DFT results

O loss from MoO2(acac)2* to give MoO(acac)2*, with O left adsorbed, on Mo(110) already covered by 24.0 adsorbed B per nm², 1.75 nm² cell, acac: acetylacetonate
functional: optB88-vdW//rev-vdW-DF2
remark: the same calculation in rev-vdW-DF2 missed its lab check on clean surfaces' barriers; the barrier may be too high, as the path starts above the reactants' lowest state; the search may have missed a lower arrangement of the layer; it binds differently on the clean surface
TS energy shift, covered minus clean surface, gas-referenced: 4.02 eV